Simulation summary

Q: What does optB86b-vdW give for ZnCd3MgTe5 (space group Cm, no. 8) (remark: doubtful: it includes the strain energy of another functional's geometry)?
A: The formation energy is -0.47 eV atom⁻¹.

Q: What does r2SCAN give for HfGe2SiO8 (space group Pm, no. 6)?
A: The formation energy is -2.47 eV atom⁻¹.

Q: What does SCAN give for CdP2SnS6 (space group R-3) (R-3 order with 100% unlike pairs) (remark: doubtful: it includes the strain energy of another functional's geometry)?
A: The formation energy is -0.44 eV atom⁻¹.

Task: estimate the optB88-vdW result for WMo2N3 (space group C2/m) (C2/m order with 50% unlike pairs) (remark: doubtful: it includes the strain energy of another functional's geometry).
Answer: formation energy -0.53 eV atom⁻¹

Q: What does PBEsol give for half-Heusler ZnLiAs?
A: The formation energy is -0.50 eV atom⁻¹.

Q: What does r2SCAN give for wurtzite BeTe?
A: The formation energy is -0.46 eV atom⁻¹.

Task: estimate the PBE result for ordered Zr1.5Hf1.5N4 (space group Imm2, no. 44).
Answer: formation energy -1.53 eV atom⁻¹

Task: estimate the WC result for Li2Ba2CS (space group P-6m2, no. 187) (remark: doubtful: it includes the strain energy of another functional's geometry).
Answer: formation energy -0.40 eV atom⁻¹

Q: What does PBEsol give for Mn4Li4PAs3 (space group Amm2, no. 38)?
A: The formation energy is -0.52 eV atom⁻¹.

Task: estimate the r2SCAN result for AlGa5In2N8 (space group P3m1, no. 156) (remark: doubtful: it includes the strain energy of another functional's geometry).
Answer: formation energy -0.54 eV atom⁻¹

Q: What does LDA give for SnZnO2 (space group I4mm, no. 107)?
A: The formation energy is -1.60 eV atom⁻¹.

Q: What does r2SCAN+rVV10 give for a 2D form of GeSb2Se4 (remark: doubtful: it includes the strain energy of another functional's geometry)?
A: The formation energy is -0.19 eV atom⁻¹.

Task: estimate the PBE+U result for BiV4O10 (space group C2/m, no. 12).
Answer: formation energy -2.27 eV atom⁻¹

Q: What does LDA give for Zn4SSe2Te (space group P3m1, no. 156)?
A: The formation energy is -0.53 eV atom⁻¹.

Q: What does PBE give for ordered MnS0.5Te0.5 (space group R-3m, no. 166) (remark: not the ground state; doubtful)?
A: The formation energy is -0.24 eV atom⁻¹.

Q: What does PBE give for Ga2BC2 (space group I4/mmm)?
A: The formation energy is 0.68 eV atom⁻¹.

Q: What does PBEsol give for B2AsN (space group P-4m2, no. 115)?
A: The formation energy is 0.01 eV atom⁻¹.

Task: estimate the LDA result for Sn2CdMgO4 (space group P4mm, no. 99) (remark: doubtful: it includes the strain energy of another functional's geometry).
Answer: formation energy -1.57 eV atom⁻¹

Task: estimate the PBEsol result for ordered Mg0.25Zn0.75Te (space group Cm, no. 8).
Answer: formation energy -0.49 eV atom⁻¹

Q: What does rev-vdW-DF2 give for ordered Ta0.5Nb0.5P (space group Cm, no. 8) (remark: doubtful: it includes the strain energy of another functional's geometry)?
A: The formation energy is -1.00 eV atom⁻¹.

Q: What does revTPSS give for ZrHfCa2O6 (space group P4/mmm, no. 123) (remark: doubtful: it includes the strain energy of another functional's geometry)?
A: The formation energy is -3.22 eV atom⁻¹.

In experiments on Ta5Si3 (I4/mcm), the formation enthalpy is -334.9 kJ/mol, or -0.4339 eV/atom.
Q: What does PBE give for Mn5Si3-type Ta5Si3 (remark: doubtful: it includes the strain energy of another functional's geometry)?
A: The formation energy is -0.49 eV atom⁻¹.

Q: What does MACE-MPA-0 (machine-learned potential) give for Mn6InGaN2 (space group P4/mmm)?
A: The formation energy is -0.29 eV atom⁻¹.

Q: What does PBEsol give for BiInLi2S4 (space group C2/m, no. 12)?
A: The formation energy is -0.85 eV atom⁻¹.